Computed values

- N$_{2}$ on α-cristobalite SiO$_{2}$(101) with 4.9 Si-CH$_{3}$/nm², 0.61 intact molecules per nm²: HSE06-D3//r²SCAN+rVV10 (remark: not checked against measurements) adsorption energy (negative if bound) -0.13 eV
- 1,3-dimethylimidazol-2-ylidene adsorbed on Si(100)-(2×1), with one Cl on each dimer atom, 0.85 intact molecules per nm²: rev-vdW-DF2//r²SCAN+rVV10 (remark: not checked against measurements; a bond of the surface opens) adsorption energy (negative if bound) -0.99 eV